Computed values

1. rhombohedral silver tantalum niobium oxide Ag2TaNbO6 (space group R3), +2.4% equibiaxial strain in (11-20), other strain components zero: r²SCAN strain energy 14.14 meV per atom, average in-plane stress (tensile positive) 7.116 GPa
2. trigonal cobalt nickel silicide CoNi2Si6 (space group P-3m1), -0.75% isotropic strain within the (0001) plane: GFN1-xTB (tight binding) strain energy 0.970 meV per atom, average in-plane stress (tensile positive) -1.450 GPa
3. chalcopyrite CdSiAs2, +1.5% isotropic strain within the (001) plane: WC strain energy 2.665 meV per atom, average in-plane stress (tensile positive) 1.184 GPa
4. Ga2PAs (space group P3m1), -1.5% biaxial strain in the (0001) plane: GFN1-xTB (tight binding) strain energy 4.857 meV per atom, average in-plane stress (tensile positive) -2.300 GPa
5. orthorhombic indium aluminum antimonide InAl3Sb4 (space group Pmm2), -0.75% isotropic strain within the (100) plane: PBE strain energy 1.085 meV per atom, average in-plane stress (tensile positive) -0.726 GPa
6. Ga3Al3P2As4 (space group P3m1), +1.12% shear strain between [1-100] and [0001]: GFN1-xTB (tight binding) strain energy 0.225 meV per atom, shear stress 0.289 GPa
7. monoclinic hafnium zirconium titanium nitride Hf2ZrTiN4 (space group P2/m), -1% isotropic strain within the (001) plane: PET-OMat-S (machine-learned potential) strain energy 2.918 meV per atom, average in-plane stress (tensile positive) -4.173 GPa
8. SiO2 (space group Fd-3m), +0.5% biaxial strain in the (111) plane: PET-OMAD-S+D3(BJ) (machine-learned potential) strain energy 0.729 meV per atom, average in-plane stress (tensile positive) 1.362 GPa
9. rutile TiO2, under +5.4% shear between [110] and [001]: rigid-ion Morse (force field) strain energy 12.93 meV per atom, shear stress 7.348 GPa
10. Ga3NO3 (space group P63/m), -2.4% biaxial strain in the (10-10) plane: PBEsol strain energy 10.22 meV per atom, average in-plane stress (tensile positive) -5.078 GPa
11. rhombohedral scandium aluminum oxide ScAlO3 (space group R3c), ε_[11-20] = +2.4%, uniaxial: rigid-ion Morse (force field) strain energy 5.495 meV per atom, uniaxial stress (tension positive) 7.350 GPa
12. CoNiSi4 (space group P4/mmm), -2.25% uniaxial strain along [100], other dimensions held: MACE-MPA-0 (machine-learned potential) strain energy 6.556 meV per atom, uniaxial stress (tension positive) -7.279 GPa
13. hexagonal scandium indium nitride ScInN2 (space group P-6m2), ε_[0001] = +2.4%, uniaxial: PBE strain energy 3.709 meV per atom, uniaxial stress (tension positive) 3.469 GPa
14. rhombohedral Ni4GeSi3 (space group R3), under uniaxial strain of +2.4% in the [1-100] direction, other dimensions fixed: MACE-MPA-0 (machine-learned potential) strain energy 5.005 meV per atom, uniaxial stress (tension positive) 5.473 GPa
15. Al2AsSb (space group R3m), -1.5% biaxial strain in the (0001) plane: PBE+D3(BJ) strain energy 5.193 meV per atom, average in-plane stress (tensile positive) -2.093 GPa
16. Ba6GeN2Te (space group P-6m2), -0.5% biaxial strain in the (0001) plane: PET-MAD-S 1.6 (machine-learned potential) strain energy 0.353 meV per atom, average in-plane stress (tensile positive) -0.352 GPa
17. tetragonal Cs2ClBr (space group P4/mmm), +2.4% isotropic strain within the (001) plane: PET-OMAD-S (machine-learned potential) strain energy 4.573 meV per atom, average in-plane stress (tensile positive) 0.828 GPa
18. orthorhombic ZrGe2SiO8 (space group Cmmm), -0.8% isotropic strain within the (001) plane: PBEsol strain energy 1.718 meV per atom, average in-plane stress (tensile positive) -3.118 GPa
19. rhombohedral lanthanum yttrium aluminum oxide LaYAl2O6 (space group R32), under uniaxial strain of -2.4% in the [0001] direction, other dimensions fixed: PBE strain energy 7.534 meV per atom, uniaxial stress (tension positive) -9.291 GPa
20. tetragonal tin silicide SnSi2 (space group I-4m2), -1.5% isotropic strain within the (001) plane: GFN1-xTB (tight binding) strain energy 3.354 meV per atom, average in-plane stress (tensile positive) -1.445 GPa
21. rhombohedral Si7C3 (space group R3m), +1.5% isotropic strain within the (0001) plane: PBE (remark: doubtful) strain energy 3.413 meV per atom
22. rhombohedral indium gallium aluminum selenide InGaAl2Se6 (space group R3), ε_[11-20] = +2%, uniaxial: PET-MAD-S 1.6 (machine-learned potential) strain energy 2.333 meV per atom, uniaxial stress (tension positive) 1.700 GPa
23. GeSi5 (space group P3m1), +1.5% biaxial strain in the (0001) plane: GFN1-xTB (tight binding) strain energy 5.265 meV per atom, average in-plane stress (tensile positive) 2.450 GPa
24. orthorhombic FeCoNi2 intermetallic (space group Pmm2), -1.2% isotropic strain within the (100) plane: MEAM (force field) strain energy 3.001 meV per atom, average in-plane stress (tensile positive) -3.629 GPa